First-principles data

| compound | case | method | remark | potential energy V (zero for the slab at rest with the projectile far away) [eV] |
|---|---|---|---|---|
| rearranged amorphous Si3N4 with F and NH | one impact of a neutral 50 eV Ar atom, impacting along the normal, in-plane distances 0.33 Å from H (1.0 Å below the top) and 0.78 Å from N (1.8 Å below the top), at 0 K, when the force on the projectile peaks | r2SCAN | not checked against measurements; one trajectory, not a mean; a learned potential made the glass | 11.43 |
| bare Si0.5Ge0.5(100), with buckled dimers (p(2×2)) | one impact of a neutral 15 eV Ar atom, incident along the normal, aimed at a point 0.1 Å from the middle of the widest gap between the top atoms, on a line that passes 0.51 Å from Ge 2.9 Å below the top and 1.52 Å from Ge 4.3 Å below the top, slab at 0 K, at the moment of the greatest force on the projectile | r2SCAN | not checked against measurements; one trajectory, not a mean | 10.04 |
| Mo(110) without adsorbates | one impact of a neutral 50 eV Ar atom, normal incidence, impact line 1.56 Å from one top Mo atom and 1.68 Å from another top Mo atom, slab at 0 K, at peak force on the projectile | RPBE on r²SCAN geometries | not checked against measurements; one trajectory, not a mean | 30.25 |
| amorphous InGaZnO4 with no surface termination | one impact of a neutral 25 eV H atom, impacting along the normal, in-plane distances 0.86 Å from O (2.0 Å below the top) and 1.02 Å from Zn (2.0 Å below the top), at 0 K, when the force on the projectile peaks | r2SCAN | not checked against measurements; one trajectory, not a mean; a learned potential made the glass | 3.68 |